Simulation summary

## clean Si(100)-p(2×2) surface with asymmetric dimers, N atom (bonded to 2 H and C, and to Si of the surface) of intact adsorbed EtNH2, adsorbed at a surface density of 0.85 × 10¹⁴ per cm²
r2SCAN ΔSCF on r2SCAN+rVV10 geometries results
remark: not checked against measurements
core-level N 1s binding-energy shift (relative to N bonded to 2 H and C in gaseous EtNH2): 1.58 eV
initial-state part of the N 1s shift (relative to N bonded to 2 H and C in gaseous EtNH2): 4.16 eV
final-state (screening) part of the N 1s shift (relative to N bonded to 2 H and C in gaseous EtNH2): -2.58 eV

## Co(CH3CH(CH3)NC(CH2)NCH(CH3)CH3)(ads) on CoSi2(110) terminated by a mixed Co/Si layer
optB88-vdW//rev-vdW-DF2 results
remark: the same calculation in rev-vdW-DF2 missed its lab check
formation energy taking Co(s), CH4(g), NH3(g) and H2(g) as the reference states: 4.96 eV